{"compound": "Ag2TlKI4", "space_group": "I222", "method": "r²SCAN+rVV10", "energy above hull [meV/atom]": 68, "cohesive energy [eV/atom]": 2.61, "density [g/cm³]": 5.42, "formation energy with spin-orbit coupling [eV/atom]": -0.647}
{"compound": "InZr2P3O12", "space_group": "R-3c", "method": "r²SCAN", "quadrupole coupling size (Zr) [MHz]": 9.72, "highest NQR line (Zr) [MHz]": 2.92, "field gradient Vzz (P) [×10²¹ V/m²]": -0.46, "field gradient's asymmetry (P)": 1}